According to PBEsol (partly with r2SCAN force constants) + T-matrix and Boltzmann transport, Co(i) in cubic BAs (charge +1, 2 unpaired electrons, no free-carrier scattering, 1e20 defects/cm³, 300 K, relaxation-time approximation) (remark: the same calculation in r2SCAN missed its lab check on dopants that give free carriers; leaves out scattering by the defect's spin or reorientation; from a small supercell, whose images affect the defect strongly) has a phonon frequency f_50 at 50% of the accumulated κ_ph of 2.5 THz and a phonon mean free path Λ corresponding to a normalized cumulative thermal conductivity of 50% of 480 nm.
At the ωB97M-V//ωB97X-D3(BJ) level, the gas-phase ligand exchange Sc(MeCp)3 + AlCl3 → Sc(MeCp)2Cl + Al(MeCp)Cl2 (remark: not checked against measurements) shows a reaction enthalpy ΔH_r (298 K) of -56.7 kJ/mol, a free enthalpy of reaction Δ_rG at 100 °C and 1 bar of -68.1 kJ/mol, a free enthalpy of reaction Δ_rG at 200 °C and 1 bar of -71.3 kJ/mol, a free enthalpy of reaction Δ_rG at 300 °C and 1 bar of -74.6 kJ/mol and a free enthalpy of reaction Δ_rG at 400 °C and 1 bar of -77.9 kJ/mol.
At the TASK level, oxygen interstitial close to the amorphous HfO2/amorphous InGaZnO4 interface (5.5 Å into the amorphous HfO2 from interface 2, bonded to 2 Hf + 1 O at charge +2, bonded to 3 Hf at charge -2) (remark: one site in one model; the glass itself may hold the carrier; the defect moves or rebonds away from this site; the same calculation in HSE06 missed its lab check) shows a (+2/0) charge transition level above the VBM of amorphous InGaZnO4 of 0.31 eV.
According to r²SCAN, Re on Ga's site in beta-Ga2O3 in C2/m (charge +4, on the Ga site with 4 O at 1.84 to 1.87 Å, atom: O with 1 Re at 1.75 Å, 1.7 Å from the defect) has a ground-state Bader charge of O of -0.90 e and a change in O Bader charge relative to the perfect crystal of 0.40 e.